Q: What does rev-vdW-DF2 give for Rh(CH3NC(CH3)NCH2)(CO)2 adsorbed on Rh(111) precovered with 23.5 B per nm² (surface cell area 1.57 nm²) (remark: this method missed its lab check on clean surfaces; the surface itself rearranges; the layer rearranges into a lower form than its reference; an adsorbed state may be short-lived; a bond is so stretched that an adsorbate may be little more than its pieces; a ligand is bound by another atom than usual; the search may have missed a lower arrangement of the layer; it binds differently on the clean surface)?
A: The change in adsorbate binding energy from the clean surface (positive = weakened, negative = strengthened) is 0.00 eV.

Q: What does rev-vdW-DF2 give for H2 adsorbed on Mo(110) already carrying 1.8 CH2CHCH2 adsorbates per square nanometre (surface cell area 1.12 nm²) (remark: this method missed its lab check on clean surfaces; it may split as it lands)?
A: The change in adsorbate binding energy from the clean surface (positive = weakened, negative = strengthened) is 0.01 eV.